DFT results

Q: What does r2SCAN meta-GGA give for RhEuTeO6 [No. 163]?
A: The total magnetic moment per atom is 0.67 μB per atom.

Q: What does r2SCAN meta-GGA give for Ga9Pt2La3 [No. 71]?
A: The reflectance at 450 nm is 55 %, the reflectance at 550 nm is 60 %, the reflectance at 633 nm is 59 % and the reflectance at 650 nm is 59 %.

Task: estimate the r2SCAN meta-GGA result for ThYbSi2O7 [No. 5].
Answer: theoretical energy band gap 0.18 eV

Q: What does r2SCAN meta-GGA give for GaCo2Ge [No. 123]?
A: The unscreened Drude plasma energy is 5.59 eV, the smallest principal Drude plasma energy ħω_p is 5.34 eV, the lowest plasmon excitation energy is 20.16 eV, the total solar absorptance of an opaque surface is 45 %, the visible light transmittance of a 10 nm film is 27 % and the spectral extent of optical hyperbolicity is 0.00 eV.

Q: What does r2SCAN meta-GGA give for Pd2InSn [Pmmn]?
A: The magnitude of e²qQ/h at the In site is 136 MHz, the highest NQR transition frequency for In is 22.6 MHz, the electric field gradient (EFG) Vzz at tin nuclei is 7.89 ×10²¹ V/m² and the tin electric field gradient (EFG) asymmetry parameter is 0.27.

Task: estimate the r2SCAN meta-GGA result for V3Mn2Ru [P4/mmm].
Answer: ΔHf -0.26 eV per atom

Q: What does r2SCAN+rVV10 give for Bi2SrO4 [No. 166]?
A: The rate of change of the band gap with pressure is -64.8 meV/GPa, the theoretical dE_g/d ln V is 2.89 eV, the theoretical slope of the minimum direct gap vs. ln(V/V0) is 3.70 eV and the incompressibility K is 44.6 GPa.

Q: What does r2SCAN meta-GGA give for InMnNb6 [No. 200]?
A: The DOS at EF is 0.62 per eV per atom.